Computed values

r2SCAN gives interstitial H at the I2 stacking fault on (0001) in Ru (P6_3/mmc) (remark: not checked against measurements) an E_seg at the most favorable fault site, negative for attraction to the fault of -0.183 eV.
PBEsol on rescaled r2SCAN geometries (VASP) predicts that Ti on Si's site at the double Shockley stacking fault (6,2) on (0001) in SiC (P6_3mc) (4H polytype, Zhdanov symbol read towards the Si-terminated face, charge state q = 0) (remark: not checked against measurements) has a segregation energy E_seg from a cubic site in the bulk to the site nearest the stacking-fault plane (negative values indicate attraction) of 0.059 eV and a segregation energy at the most favorable site near the fault (relative to the bulk cubic site, negative if bound) of 0.055 eV.